{"compound": "GeBiGaTe4", "space_group": "#160", "system": "biaxially strained by +1% in the (0001) plane", "method": "rev-vdW-DF2", "lattice constant a [Å]": 4.269, "lattice constant c [Å]": 39.71, "density [g/cm³]": 6.850, "mean distance to the nearest neighbour [Å]": 2.951, "shortest distance from Bi to its first shell of neighbours [Å]": 3.063, "longest distance from Bi to its first shell of neighbours [Å]": 3.271}
{"compound": "TaS2 (tantalum disulfide)", "system": "atomically thin sheet, -1.5% equibiaxial in-plane strain", "method": "PBE", "remark": "without LO-TO splitting", "highest zone-center phonon [cm⁻¹]": 390}